When Pb2ZnSSe2 (P-3m1) (on the lattice of Pb2SnSSe2) is calculated with r2SCAN, the calculated minimum direct band gap is 0.736 eV. When Y2ScInN4 (Pmm2) (-2.4% uniaxial strain along [001]) is calculated with MACE-MPA-0+D3(BJ) (machine-learned potential), the volume is 13.0 Å³ per atom.